Computed values

At the HSE06-D3(BJ)//r²SCAN+rVV10 level, the reaction Cu* + Cl* + HNMe2(g) → Cu vacancy + Cu(NMe2)(g) + HCl(g) at a top Cu atom (originally bonded to 3 Cl) on (110) surface of CuCl (1.60 nm² supercell) (remark: r2SCAN+rVV10 missed its lab check on which materials etch; the whole slab distorted, so it may not be the real surface) shows an overall reaction energy per removed atom of 4.55 eV.